We ran r2SCAN-D4//ωB97X-D3(BJ) on the gas-phase dissociation IrCp(C2H4) → Ir(C2H4) + Cp (remark: not checked against measurements) and found that its dissociation energy at 0 K is 3.82 eV.

When the gas-phase dissociation NiCpH → NiCp + H is calculated with ωB97M-V//ωB97X-D3(BJ) (remark: not checked against measurements), the dissociation energy at 0 K is 2.75 eV.

We ran ωB97M-V//ωB97X-D3(BJ) on the dissociation of CFClBr2 into CFBr2 and Cl in the gas phase (remark: not checked against measurements) and found that its dissociation energy at 0 K is 3.23 eV.

We ran B2GP-PLYP-D3(BJ)//ωB97X-D3(BJ) on the gas-phase dissociation nPrCOOH → CH2C(O)OH + C2H5 (parent molecule: butyric acid) (remark: not checked against measurements) and found that its dissociation energy at 0 K is 3.52 eV.

When the gas-phase dissociation SiH2(NMe2)2 → SiH(NMe2)2 + H is calculated with PBE0-D3(BJ)//ωB97X-D3(BJ) (remark: not checked against measurements), the dissociation energy at 0 K is 3.70 eV.

We ran r2SCAN-D4//ωB97X-D3(BJ) on the gas-phase dissociation Zr(NEtMe)4 → Zr(NEtMe)3 + NEtMe (remark: not checked against measurements) and found that its dissociation energy at 0 K is 3.54 eV.

We ran PBE0-D3(BJ)//ωB97X-D3(BJ) on the dissociation of MoOBr3 into MoOBr2 and Br in the gas phase (remark: not checked against measurements) and found that its dissociation energy at 0 K is 2.78 eV.

When cleavage of the RuBr(CO)–CO bond in gas-phase RuBr(CO)2 is calculated with B2GP-PLYP-D3(BJ)//ωB97X-D3(BJ) (remark: not checked against measurements; a ground state's spin is unsure), the dissociation energy at 0 K is 2.36 eV.

When the dissociation of InCl2I into InClI and Cl in the gas phase is calculated with ωB97M-V//ωB97X-D3(BJ) (remark: not checked against measurements), the dissociation energy at 0 K is 3.66 eV.

We ran r2SCAN-D4//ωB97X-D3(BJ) on the dissociation of C6F12O into CF3CF2C(O)C(CF3)2 and F in the gas phase (parent molecule: perfluoro(2-methyl-3-pentanone)) (remark: not checked against measurements) and found that its dissociation energy at 0 K is 4.21 eV.

When the gas-phase dissociation MoO2Cl2(SMe2) → MoO2Cl(SMe2) + Cl is calculated with PBE0-D3(BJ)//ωB97X-D3(BJ) (remark: not checked against measurements), the dissociation energy at 0 K is 3.34 eV.

When the gas-phase dissociation CH3CHFCH3 → iPr + F (parent molecule: 2-fluoropropane) is calculated with ωB97M-V//ωB97X-D3(BJ) (remark: not checked against measurements), the dissociation energy at 0 K is 4.91 eV.

We ran B2GP-PLYP-D3(BJ)//ωB97X-D3(BJ) on the gas-phase dissociation SiH3(StBu) → SiH2(StBu) + H (remark: not checked against measurements) and found that its dissociation energy at 0 K is 3.69 eV.

When the gas-phase dissociation RuCpCl(CO)2 → RuCl(CO)2 + Cp is calculated with PBE0-D3(BJ)//ωB97X-D3(BJ) (remark: not checked against measurements), the dissociation energy at 0 K is 3.33 eV.

We ran r2SCAN-D4//ωB97X-D3(BJ) on the dissociation of RhF5 into RhF4 and F in the gas phase (remark: not checked against measurements) and found that its dissociation energy at 0 K is 1.85 eV.

We ran ωB97M-V//ωB97X-D3(BJ) on the dissociation of HfCl(NH2) into Hf(NH2) and Cl in the gas phase (remark: not checked against measurements; the spin-orbit correction may lower a closed shell slightly too much) and found that its dissociation energy at 0 K is 5.21 eV.

We ran ωB97M-V//ωB97X-D3(BJ) on the gas-phase dissociation GaCl2(OiPr) → GaCl2 + OiPr (remark: not checked against measurements) and found that its dissociation energy at 0 K is 3.69 eV.

We ran r2SCAN-D4//ωB97X-D3(BJ) on the dissociation of CF3CH2CHF2 into CHF2CHCF3 and H in the gas phase (parent molecule: 1,1,1,3,3-pentafluoropropane) (remark: not checked against measurements) and found that its dissociation energy at 0 K is 4.20 eV.

When the gas-phase dissociation CoHCl → CoCl + H is calculated with ωB97M-V//ωB97X-D3(BJ) (remark: not checked against measurements), the dissociation energy at 0 K is 2.60 eV.

When the dissociation of InH(NH3) into In(NH3) and H in the gas phase is calculated with r2SCAN-D4//ωB97X-D3(BJ) (remark: not checked against measurements), the dissociation energy at 0 K is 2.51 eV.

When the gas-phase dissociation Ti(NHMe)(OMe)3 → Ti(NHMe)(OMe)2 + OCH3 is calculated with B2GP-PLYP-D3(BJ)//ωB97X-D3(BJ) (remark: not checked against measurements), the dissociation energy at 0 K is 4.22 eV.

When the gas-phase dissociation SiH3(SiMe3) → SiH2(SiMe3) + H is calculated with CCSD(T)//ωB97X-D3(BJ) (remark: not checked against measurements), the dissociation energy at 0 K is 3.74 eV.

We ran r2SCAN-D4//ωB97X-D3(BJ) on the gas-phase dissociation SeH(OiPr) → SeH + OiPr (remark: not checked against measurements) and found that its dissociation energy at 0 K is 2.05 eV.

We ran r2SCAN-D4//ωB97X-D3(BJ) on cleavage of the Pt(CO)–CO bond in gas-phase Pt(CO)2 (remark: not checked against measurements) and found that its dissociation energy at 0 K is 2.29 eV.

We ran ωB97M-V//ωB97X-D3(BJ) on the dissociation of RuF(CO)3 into Ru(CO)3 and F in the gas phase (remark: not checked against measurements) and found that its dissociation energy at 0 K is 4.37 eV.

When the dissociation of GeF2(OH)2 into GeF(OH)2 and F in the gas phase is calculated with CCSD(T)//ωB97X-D3(BJ) (remark: not checked against measurements), the dissociation energy at 0 K is 5.55 eV.

When the dissociation of CH2FO into HCHO and F in the gas phase (parent molecule: fluoromethoxy radical) is calculated with ωB97M-V//ωB97X-D3(BJ) (remark: not checked against measurements), the dissociation energy at 0 K is 1.90 eV.

When the gas-phase dissociation PhEt → C8H9 (SMILES C[CH]c1ccccc1) + H (parent molecule: ethylbenzene) is calculated with PBE0-D3(BJ)//ωB97X-D3(BJ) (remark: not checked against measurements), the dissociation energy at 0 K is 3.52 eV.

We ran ωB97M-V//ωB97X-D3(BJ) on the gas-phase dissociation SnH3(NHtBu) → SnH3 + NHtBu (remark: not checked against measurements) and found that its dissociation energy at 0 K is 2.87 eV.

We ran PBE0-D3(BJ)//ωB97X-D3(BJ) on cleavage of the Sr(O2CH)–O2CH bond in gas-phase Sr(O2CH)2 (remark: not checked against measurements) and found that its dissociation energy at 0 K is 5.41 eV.

We ran PBE0-D3(BJ)//ωB97X-D3(BJ) on the gas-phase dissociation Mo(NtBu)2Cl2 → Mo(NtBu)2Cl + Cl (remark: not checked against measurements) and found that its dissociation energy at 0 K is 4.21 eV.

We ran r2SCAN-D4//ωB97X-D3(BJ) on the gas-phase dissociation RhCp(CO)(CNMe) → Rh(CO)(CNMe) + Cp (CNMe: methyl isocyanide) (remark: not checked against measurements) and found that its dissociation energy at 0 K is 3.65 eV.